RPBE on r2SCAN+rVV10 geometries run on ferroelectric Pca2_1 Hf₀.₅Zr₀.₅O₂(001) film sandwiched between Ti-terminated TiN(111) electrodes under short-circuit conditions, 8 cation planes thick, ordered alloy, rock-salt TiN strained to fit the film, abrupt single-domain model, polarization counted from cubic fluorite, with Ta in place of the metal of the electrode's first plane at its top interface, at the top electrode (remark: the same calculation in r2SCAN+rVV10 missed its lab check; includes any change in the interface's bonding) finished: ΔΦ_B for electrons (P away from electrode − P toward electrode) = -0.31 eV